First-principles data

yttrium iron silicide Y3Fe2Si3 (#63) by r²SCAN -> bulk modulus 93 GPa
BaCo2Sn8 intermetallic (#66) by r²SCAN -> mean Bader charge (Ba) 1.26 e, mean Bader charge (Co) -0.51 e, mean Bader charge (Sn) -0.03 e
Mn6Ge2P (#189) by r²SCAN -> site moments (Ge) -0.18 μB, site moments (P) -0.15 μB
Li8Hg3 intermetallic (#166) by r²SCAN -> unscreened plasma energy of free electrons 5.79 eV, least unscreened plasma energy over polarisations 5.51 eV, lowest plasmon 7.40 eV, plasmonic quality −ε1/ε2 at 633 nm 4.5, sunlight absorbed by an opaque piece 13 %, daylight through a 10 nm film 57 %
ErDyO2Br2 (#99) by r2SCAN+rVV10 shifted to the HSE06 gap (remark: 4f levels left out) -> onset of direct absorption at 1 per μm 6.03 eV, computed onset above band gap 0.47 eV, onset of direct absorption at 10 per μm 6.48 eV, direct absorption at 589 nm 0.00 per μm, efficiency of an ideal solar cell 0.5 μm thick by direct absorption 0.0 %
Sc2ZnAl3 intermetallic (#69) by r²SCAN -> formation energy -0.49 eV per atom
Ta3V4Sn intermetallic (#123) by r²SCAN -> plasma frequency 2.80 eV, rms Fermi velocity 2.89 ×10⁵ m/s, resistivity times mean free path 19.6 ×10⁻¹⁶ Ω m², lowest plasma frequency 2.02 eV, highest plasma frequency 3.11 eV, resistivity times mean free path along best axis 15.9 ×10⁻¹⁶ Ω m²
P (P-3m1) by r2SCAN+rVV10 -> electron effective mass 0.29 electron masses; vs lab value: P (black phosphorus, Cmce): electron mass 0.362 m_e (single crystal, cyclotron mass, field perpendicular to ab plane, 1.3-3.2 meV, cyclotron resonance)
chromium aluminum germanide Cr6AlGe (#200) by r²SCAN -> magnetic moment 0.00 μB per atom
La3Cu4Sn2Ge2 (Immm) by r²SCAN -> plasma frequency 2.66 eV, rms Fermi velocity 4.80 ×10⁵ m/s, resistivity times mean free path 35.4 ×10⁻¹⁶ Ω m², lowest plasma frequency 2.17 eV, highest plasma frequency 3.42 eV, resistivity times mean free path along best axis 22.7 ×10⁻¹⁶ Ω m²
Al2SrGe2O8 (#147) by HSE -> computed band gap 5.73 eV
rubidium copper zinc fluoride Rb2Cu3ZnF12 (#166) by r²SCAN -> electrons per atom (filled shells, Rb 4p) 6.0, band centre from the Fermi level (filled shells, Rb 4p) -9.32 eV, electrons per atom (filled shells, Cu 3d) 8.8, band centre from the Fermi level (filled shells, Cu 3d) -3.93 eV, electrons per atom (filled shells, Zn 3d) 9.9, band centre from the Fermi level (filled shells, Zn 3d) -4.14 eV